DFT results

AM05+U gives GdCuOSe in P4/nmm, #129 (uniaxial strain ε = +0.75% along [100]) a maximum spin magnetic moment on a single atom of 6.864 μ_B.
LDA predicts that C2S in P21/m, #11 (remark: doubtful) has a formation energy from the elements of -3.48 eV per atom. In the lab, Ca2SiO4 (phase not stated) shows a formation enthalpy of -538 kcal/mol (298 K).
AM05 gives Pt3Cu2 in P-3m1 a mean density of states in a window of roughly ±0.2 eV centred on E_F of 0.826 states/eV per atom.
HSE06 gives Sr2Cu2InSi in P4mm, #99 a theoretical band gap of 0.00 eV.
PBEsol predicts that Y5N in C2/m, #12 has a mean density of states in a window of roughly ±0.4 eV centred on E_F of 1.076 states/eV per atom.
HISS gives SrAuF5 in P-1 a theoretical smallest valence-to-conduction band gap at the same k-point of 5.280 eV.
HSE06 gives Zr2In2N in R-3m a mean atomic volume of 19.1 A^3/atom.
SOGGA11 gives LiBaGaSb2 in I-4m2 a mean atomic volume of 28.2 A^3/atom.
HSE06 gives AgRbBi2S4 in C2, #5 (remark: without LO-TO splitting) a highest phonon wavenumber at q = 0 (without LO–TO splitting) of 318 cm-1.
HSE06 gives Ag3GeS4 in I-42m a mean density of states in a window of roughly ±0.2 eV centred on E_F of 0.695 states/eV per atom, a shear modulus (VRH average) of 13.60 GPa, a Young's modulus (Voigt–Reuss–Hill average) of 37.82 GPa, a stiffness matrix element C11 of 66.47 GPa, a stiffness matrix element C12 of 56.36 GPa and a stiffness matrix element C13 of 50.09 GPa.
HSE12 predicts that Ba4Bi2O in I4mm, #107 (fixed Sr4Bi2O cell) has a theoretical smallest valence-to-conduction band gap at the same k-point of 0.940 eV.
PBEsol gives NaBiSe2 in R3m, #160 a CBM effective mass of 0.16 m₀.
HSE06 gives WMoSi2C4 in P3m1, #156 a mean atomic volume of 11.4 A^3/atom.
WC gives InAl3P4 in P-43m a theoretical band gap of 1.66 eV.
optB86b-vdW gives MgHfGa6 in P4/mmm, #123 a mean density of states in a window of roughly ±0.2 eV centred on E_F of 0.355 states/eV per atom.
r2SCAN gives Ba3NiO4 in I4/mmm (on the lattice of Ba3PtO4) an average distance from each atom to its closest neighbor of 2.256 angstrom and an average distance from the Ni site to its 4 nearest neighbors of 1.933 angstrom.
HSE06 gives Sr2LuBiO6 in C2/m, #12 a theoretical smallest valence-to-conduction band gap at the same k-point of 3.769 eV.
PBEsol predicts that Fr2CuCl5 in P4/mmm, #123 has a stiffness matrix element C13 of 11.72 GPa, a stiffness matrix element C33 of 24.20 GPa, a stiffness matrix element C44 of 10.13 GPa, a maximum spin magnetic moment on a single atom of 0.303 μ_B, a Poisson's ratio (Voigt–Reuss–Hill average) of 0.269 and a polycrystalline longitudinal elastic wave velocity v_l of 2.200 km s⁻¹.
MGGAC gives Sr2Ag2AsPO8 in Amm2, #38 (uniaxial strain ε = -2% along [010]) a theoretical band gap of 2.26 eV.
PBEsol gives MgCdSSe in Pmm2, #25 (under 1.5 GPa) a lowest Γ-point phonon frequency excluding acoustic modes (imaginary reported as negative) of 58.16 cm-1, a lattice thermal conductivity at 300 K, averaged over x, y and z of 6.984 W/m·K and an average lattice thermal conductivity of the isotopically pure crystal at 300 K of 7.177 W/m·K.
r2SCAN predicts that CdCo3Ge2 in P6/mmm, #191 has a magnetic moment of 0.54 μ_B/atom.
PBEsol gives Sr2PbSnO in P4/mmm, #123 a mean atomic volume of 25.6 A^3/atom.
PET-OMAD-S (machine-learned potential) gives BeZn3Te4 in R3m, #160 (sheared by +6.75% between the [1-100] and [0001] axes) a strain energy of 8.884 meV/atom and a tangential stress of 1.604 GPa.
SevenNet-0 (machine-learned potential) predicts that Sc2AuZnSi2 in P-6m2 (on the lattice of La2AuZnSi2) (remark: without LO-TO splitting) has a highest phonon wavenumber at q = 0 (without LO–TO splitting) of 309 cm-1.